Calculated properties

According to HSE06, Cs$_2$CaPuO$_6$ (Fm-3m) has a calculated band gap of 2.4 eV.

At the r2SCAN level, Ba3Zn10In (Immm) shows a Fermi-level DOS projected onto Ba 5d orbitals (per eV per Ba atom) of 0.75, a Fermi-level DOS projected onto Zn 3d orbitals (per eV per Zn atom) of 0.005, a Fermi-level DOS projected onto In 5s orbitals (per eV per In atom) of 0.056 and a Fermi-level DOS projected onto In 5p orbitals (per eV per In atom) of 0.57.

According to r²SCAN+rVV10, NiPdSb$_6$ (C2/m) has an antimony 5p occupation number per atom of 3.2 and a barycentre of the filled part of the Sb 5p band referenced to the Fermi energy of -3.60 eV.

At the r2SCAN level, Sc$_2$ZrCu$_3$Al$_3$ (Amm2) (remark: metallic, and in good metals electrons carry most of the heat) shows a ratio of bulk to shear moduli (K/G) of 2.00, a longitudinal wave velocity of 6.13 km s⁻¹, a speed of sound (transverse waves) of 3.35 km s⁻¹, a v$_m$ of 3.74 km s⁻¹, a T$_D$ of 437 K and a minimum lattice thermal conductivity κ$_{min}$ of 1.1 W/(m·K).

At the r2SCAN level, Ba2AgTeO6 (Fm-3m) shows a Fermi-level DOS projected onto Ag 4d orbitals (per eV per Ag atom) of 1.16, a Fermi-level DOS projected onto Ba 5d orbitals (per eV per Ba atom) of 0.011, a Fermi-level DOS projected onto Te 5s orbitals (per eV per Te atom) of 0.004, a Fermi-level DOS projected onto Te 5p orbitals (per eV per Te atom) of 0.043 and a Fermi-level DOS projected onto O 2p orbitals (per eV per O atom) of 0.25.

At the r²SCAN+U level, Na2MnGeF6 (R3) shows an atomic volume of 14 A^3/atom.

At the r2SCAN level, Ca2MgAu2 (P4/mbm) (remark: metallic, and in good metals electrons carry most of the heat) shows a ratio of bulk to shear moduli (K/G) of 2.56, a longitudinal wave velocity of 3.44 km s⁻¹, a speed of sound (transverse waves) of 1.75 km s⁻¹, a v$_m$ of 1.96 km s⁻¹, a T$_D$ of 201 K and a minimum lattice thermal conductivity κ$_{min}$ of 0.46 W/(m·K).

According to r²SCAN+rVV10 shifted to the HSE06 gap, C$_{11}$H$_{12}$O$_5$N$_2$ (P1) has an absorption threshold for vertical transitions at α = 1 μm⁻¹ of 3.73 eV, a calculated absorption onset relative to the band gap of 0.04 eV, an absorption threshold for vertical transitions at α = 10 μm⁻¹ of 3.78 eV, an absorption coefficient at 589 nm from direct transitions of 0.00 per μm and an ideal PCE at 0.5 μm absorber thickness (direct transitions only) of 0.4 %.

According to r2SCAN, CrMn$_3$Ir$_{12}$ (P4/mmm) has a density of states at the Fermi level with spin-orbit coupling of 0.81 per eV per atom and a cohesive energy including spin-orbit coupling of 5.86 eV per atom.

According to r2SCAN, RbAcF4 (P4/mmm) has a mean net atomic charge of Rb from Bader analysis of 0.91 e, a mean net atomic charge of Ac from Bader analysis of 2.48 e and a mean net atomic charge of F from Bader analysis of -0.85 e.

At the r2SCAN level, Nb$_2$Cr$_4$Ga$_3$C$_3$ (C2/c) shows a formation enthalpy of -0.3 eV per atom.

At the r2SCAN level, La$_2$MgAg$_4$Sn$_3$ (P-4m2) shows a worst-axis ρ$_{0λ}$ of 32.6 ×10⁻¹⁶ Ω m².

According to r²SCAN+rVV10, SrCa$_2$GaN (P4/mmm) has an electric field gradient V$_{zz}$ at Sr of -15.8 ×10²¹ V/m², an EFG asymmetry parameter η at the Sr site of 0.25, a Sr NQCC (absolute value) of 117 MHz, a highest nuclear quadrupole resonance frequency of strontium of 19.4 MHz, an electric field gradient V$_{zz}$ at Ca of -10.4 ×10²¹ V/m² and an EFG asymmetry parameter η at the Ca site of 0.09.

According to r²SCAN+U, MgMn2Ge4O12 (C2) has a hole effective mass m$_h$* at 8° from the (001) normal of 2.9 m_e, a hole mass 8° off the a-axis of 13 m_e and a hole effective mass along the b axis of 15 m_e.

According to r²SCAN+rVV10, C12H6O2Br4 (C2) has an E$_{hull}$ of 241 meV/atom, a cohesive energy of 5.03 eV per atom and a crystallographic density D$_x$ of 2.59 g/cm3.

At the r²SCAN+rVV10 level, Ba$_2$Ni$_2$Rh (R-3m) shows a C$_{abs}$/V of a small sphere in water (400–700 nm) of 21 μm²/μm³ and a C$_{abs}$/V of a small sphere in water (700–1350 nm) of 6.1 μm²/μm³.